Calculated properties

formula & space group & functional & formation energy from the elements [eV per atom] \\
\hline
Fe7Ru & Fm-3m, #225 & hybrid DFT (HSE06) & 0.0 \\
ZrNi2As2 & I4/mmm, #139 & RPA@r²SCAN & -0.5 \\